First-principles data

Within HSE06, Au_Mg in magnesium oxide (MgO) (Fm-3m, #225) (charge +1, spin 1, about Oh symmetry, nucleus: Au with 6 O at 2.17 Å, part of the defect and with the most spin) (remark: transition-metal guests' couplings missed their lab check; the orbital term is left out, and may be large) is found to have a principal ¹⁹⁷Au hyperfine value (smallest in size) of -157 MHz, a principal ¹⁹⁷Au hyperfine value (middle in size) of -157 MHz, a principal ¹⁹⁷Au hyperfine value (largest in size) of -157 MHz and a core-polarization part of the isotropic ¹⁹⁷Au hyperfine coupling of -85.8 MHz.
Au on Ga's site in wurtzite GaN (P63mc) (charge -1, spin 1/2, about C3v symmetry, nucleus: Au with 4 N at 2.15 to 2.22 Å, part of the defect and with the most spin) was studied in HSE06 (remark: transition-metal guests' couplings missed their lab check; the orbital term is left out, and may be large), where its principal ¹⁹⁷Au hyperfine value (smallest in size) equals -63.1 MHz, its principal ¹⁹⁷Au hyperfine value (middle in size) equals -143 MHz, its principal ¹⁹⁷Au hyperfine value (largest in size) equals -143 MHz and its core-polarization part of the isotropic ¹⁹⁷Au hyperfine coupling equals -61.0 MHz.